Calculated properties

We ran OFR2 on Pt4NbTa3Si4 [Pm, #6] (remark: doubtful: it includes the strain energy of another functional's geometry) and found that its energy of mixing from NbPtSi and TaPtSi in the Pnma structure is -1.292 meV/atom.